Computed values

r2SCAN+rVV10 gives La2Mg2Te5 [R-3m, rhombohedral] a density ρ of 4.85 g/cm³, a decomposition energy (negative if stable) of 119 meV atom⁻¹ and an E_coh of 4.12 eV atom⁻¹.
r2SCAN+U predicts that FeScRuO5 [P2_1/c, monoclinic] has a density ρ of 5.50 g/cm³ and a decomposition energy (negative if stable) of 94 meV atom⁻¹.
r2SCAN+U gives Cr2WO5 [C2/c, monoclinic] a density ρ of 7.14 g/cm³ and a decomposition energy (negative if stable) of 77 meV atom⁻¹.
r2SCAN+U gives Ni2P2O7 [C2/c, monoclinic] a density ρ of 4.00 g/cm³ and a decomposition energy (negative if stable) of 11 meV atom⁻¹. Measurements on Ni2P2O7 (β, C2/m) find a density of 4.1698 g/cm³ (single crystal, 853 K, X-ray density, high-temperature Weissenberg X-ray).
DFT-r2SCAN predicts that HfMnB4 [P6/mmm, hexagonal] has a density ρ of 8.64 g/cm³, a decomposition energy (negative if stable) of 30 meV atom⁻¹, an E_coh of 6.40 eV atom⁻¹ and a density of states at the Fermi energy of 0.12 per eV per atom.
r2SCAN+rVV10 predicts that CuAuTa2Se5 [P2/m, monoclinic] has a density ρ of 8.18 g/cm³, a decomposition energy (negative if stable) of 158 meV atom⁻¹, an E_coh of 4.79 eV atom⁻¹ and a density of states at the Fermi energy of 0.36 per eV per atom.
r2SCAN+U predicts that Fe2InO4 [Cm, monoclinic] has a density ρ of 5.71 g/cm³ and a decomposition energy (negative if stable) of 13 meV atom⁻¹.
r2SCAN+U predicts that RbLiFe2O4 [P21/c] has a density ρ of 3.58 g/cm³ and a decomposition energy (negative if stable) of 49 meV atom⁻¹.
DFT-r2SCAN gives VN [P6_3/mmc, hexagonal] a density ρ of 5.31 g/cm³, a decomposition energy (negative if stable) of 146 meV atom⁻¹, an E_coh of 5.94 eV atom⁻¹ and a density of states at the Fermi energy of 0.39 per eV per atom. Measurements on VN (B1 rock-salt, Fm-3m) find a density of 6.102 g/cm³ (calculated from X-ray lattice constant). Measurements on VN (NaCl type, Fm-3m) find a cohesive energy of 6.34 eV per atom.
r2SCAN+rVV10 predicts that IrP2O5 [P1] has a density ρ of 5.45 g/cm³, a decomposition energy (negative if stable) of 100 meV atom⁻¹, an E_coh of 5.41 eV atom⁻¹ and a density of states at the Fermi energy of 0.14 per eV per atom.
DFT-r2SCAN gives BaZn4O5 [Amm2, orthorhombic] a density ρ of 6.05 g/cm³, a decomposition energy (negative if stable) of 34 meV atom⁻¹ and an E_coh of 4.07 eV atom⁻¹.
DFT-r2SCAN gives Al2WO6 [Pbcn] a density ρ of 6.49 g/cm³, a decomposition energy (negative if stable) of 22 meV atom⁻¹ and an E_coh of 6.42 eV atom⁻¹.